We ran HSE06 on the (Ba(Hf)–Cu(i)) defect complex in monoclinic HfO2 in P21/c (ground-state structure at each charge state q) (remark: not checked against measurements) and found that its lowest principal value of the force dipole tensor at defect charge q = -3, Fermi level at the top of the valence band (positive when it dilates the crystal) is 27.0 eV, its middle eigenvalue of the elastic dipole tensor, charge state -3, EF at the valence band maximum (positive for lattice expansion) is 38.2 eV and its P1 in the -3 charge state for EF = Ev (elastic dipole principal values ordered P1 ≥ P2 ≥ P3, positive for dilatation of the crystal) is 57.0 eV.

When the reaction Al-O-H* + InMe3 → Al-O-InMe2* + CH4 (next cycle's ligand exchange; following O-H* + AlMe3 → O-AlMe2* + CH4 and then O-AlMe2* + H2O → O-AlMe(OH)* + CH4 and then O-AlMe(OH)* + H2O → O-Al(OH)2* + CH4; the grafted Al is bonded to one O and one OH of the surface) on α-cristobalite SiO2(101) with 4.9 single silanols per nm² (1.63 nm² cell) is calculated with r2SCAN+rVV10 (remark: the reference surface relaxed to a lower form; the starting fragment isn't quite the equation's), the calculated initial band gap Eg of the thin slab with its surface states is 6.22 eV, the calculated band gap of the thin slab at the transition state (surface states included) is 5.23 eV and the calculated post-reaction bandgap of the thin slab with surface states included and any volatile product desorbed is 5.76 eV.